{"formula": "β′-AgZn", "sg": "Pm-3m, no. 221", "xc": "r2SCAN meta-GGA", "bare plasma frequency ωpl [eV]": 9.71, "RMS Fermi velocity [×10⁵ m/s]": 15.4, "ρλ [×10⁻¹⁶ Ω m²]": 8.12}